| compound | symmetry | functional | resistivity at 300 K [μΩ cm] |
|---|---|---|---|
| ErHgTl | P63mc | PBEsol | 35.9 |
| Ti$_5$Al$_2$C$_3$ | No. 166 | r2SCAN | 15.6 |
| LuNiZnSi$_2$ | No. 119 | r2SCAN | 10.7 |
| Ti$_5$HgB$_8$ | No. 166 | r2SCAN | 20.8 |
| Sc$_3$ZnAl$_7$Ge | No. 139 | r2SCAN | 18.7 |
| YMg$_3$Hf$_{12}$C$_4$N$_{12}$ | No. 229 | r2SCAN | 17.8 |
| Ti$_3$BeB$_5$ | No. 63 | r2SCAN | 8.4 |
| Ti$_4$Be$_2$C$_5$ | No. 164 | r2SCAN | 12.2 |